With r²SCAN, we obtain for the aluminum–silicon complex (AlHf–SiHf) in monoclinic hafnia (charge -1, C1 symmetry, local vibrational mode: the 2nd highest of 3) (remark: its lab check passed, but had no case like this) a harmonic frequency ω of 874 cm⁻¹ and a wavenumber ν̃ in the harmonic approximation (Si-30 replacing Si-28 on the defect's Si site) of 866 cm⁻¹.
With RPBE//r2SCAN+rVV10, we obtain for the reaction O-Hf(NMe2)3* + H2O → O-Hf(NMe2)2(OH)* + HNMe2 (co-reactant's ligand exchange; following O-H* + Hf(NMe2)4 → O-Hf(NMe2)3* + HNMe2; the grafted Hf is bonded to two O of the surface) on hydroxylated (-111) surface of monoclinic ZrO2, bearing 4.5 bridging OH groups per square nanometre (surface supercell of 1.33 nm²) (remark: not checked against measurements) a pre-reaction adsorption energy, negative when bound of -0.55 eV, a reaction energy after desorption of the gaseous product, relative to the separated reactants of -0.91 eV, a reaction energy from separated reactants to separated products, best site found of -1.42 eV, a product-complex energy relative to the separated reactants (products adsorbed, not yet desorbed) of -0.26 eV and an energy needed to release the adsorbed product into the gas phase of -0.66 eV.
With ωB97M-V/SMD//B3LYP-D4, we obtain for the aqueous cleavage of the In-O bond of In(OH)2(H2O)-OSn(OH)3 (a cluster model of an oxide of In, Ga, Zn or Sn, such as IGZO or ITO) by HF (3 extra explicit H2O, [etchant] = 1 M, incoming ligand coordinates to the metal first) (remark: this method missed its lab check; includes the metal's uptake of water; the metal may hold too few waters; forms with a further bridge, which can be much lower, were left out) a Gibbs energy change ΔG for forming the prereaction complex from the separated reactants at 25 °C of -83.5 kJ mol⁻¹, a ΔG_TS1 relative to the sum of the isolated reactants (In–F bond making, T = 25 °C) of -58.2 kJ mol⁻¹, a G(intermediate) − G(separated reactants) at 25 °C (bond intact, new non-aqua ligand on the metal) of -112.2 kJ mol⁻¹, a Gibbs free energy of TS2 (In–O bond cleavage) relative to the separated reactants at 25 °C of -62.8 kJ mol⁻¹ and a ΔG of the product complex vs. separated reactants (25 °C) of -73.3 kJ mol⁻¹.
Calculations on an O atom (bonded to 2 In, 1 Ga and 1 Zn; 3.58 Å from the defect) at an O vacancy (charge 0; the missing O was bonded to 1 In, 1 Ga and 1 Zn; nearest metals In at 1.8 Å, Zn at 1.9 Å, Ga at 2.3 Å, In at 2.9 Å and In at 3.5 Å) in amorphous InGaZnO4 with HSE06 on r2SCAN geometries (remark: such values missed their lab check; a learned potential made the glass) yield a C_Q(¹⁷O) of -2.32 MHz.
Calculations on the reaction [C2H4S]H* + RuO4 → [C2H4S]ORuO2(OH)* at a full inhibitor layer of ethanethiol (bound by EtSH → C2H5S* + ½ H2; 6.1 per nm²) on bare Cu(111) (1.48 nm² cell) with r2SCAN+rVV10 yield a Bader partial charge on the reacting C atom in the transition-state structure of -0.23 e and a Bader partial charge on the reacting H atom in the transition-state structure of 0.49 e.
Calculations on the first transition state in the aqueous cleavage of the B-N bond of B(OH)2-NHB(NH2)2 (a cluster model of boron nitride) by H3PO4 (3 further explicit waters, etchant at 1 mol/L, associative path; at this point: B-O forms) with ωB97M-V/SMD//B3LYP-D4 yield a B-N WBO (bond to leaving group) of 0.88, an intrinsic atomic orbital (IAO) charge on the B center of 0.85 e, a leaving N atom charge (IAO) of -0.85 e and a forming-bond B–O Wiberg index of 0.34.
Calculations on an O atom (bonded to 3 In and 1 Zn at 1.99 to 2.52 Å) in In-Zn-O in the amorphous phase (In:Zn at. ratio 1:1) (quenched, defect-free, sample ID 2) with HSE06 on r2SCAN geometries (remark: such values missed their lab check; a learned potential made the glass) yield a C_Q(¹⁷O) of -2.86 MHz.
With HISS, we obtain for a rhenium-on-silicon substitution (ReSi) in alpha-quartz silicon dioxide (net spin moment: 4 μB for charge -1, 3 μB for charge -2, metastable defect configuration for charge -1) (remark: the carrier changes its orbital on the way; one vibration describes it poorly; from an extrapolated curve; such barriers missed their lab check, and real ones can be far lower) a classical barrier to electron trapping by the defect in charge state -1, from configuration-coordinate curves of 0.49 eV.